Simulation summary

crystal  case  theory  remark  result
low-density a-InGaZnO4 model with ρ = 5.53 g·cm⁻³  O atom (bonded to 1 In, 2 Ga and 1 Zn; 2.62 Å from the defect) at interstitial H (charge -1; as H on metal; nearest metals Zn at 1.8 Å, In at 1.9 Å, Ga at 2.6 Å, Zn at 2.7 Å and Ga at 3.4 Å)  r²SCAN  such values missed their lab check; a learned potential made the glass; usually not the lowest form at this charge; the sign means little, as η is near 1  oxygen-17 quadrupolar coupling C_Q -2.72 MHz; η (EFG) 0.98
CoSi(100) slab with one H atom substituted at the Si site 0.6 Å below its Co/Si-terminated surface  H sits at the side of the vacancy, whose formation is included  RPBE on rescaled rev-vdW-DF2 geometries  the same calculation in rev-vdW-DF2 missed its lab check on pure metals; the clean slab may be magnetic  substitution energy (H taken from gaseous ½ H2, Si returned to solid Si) 1.94 eV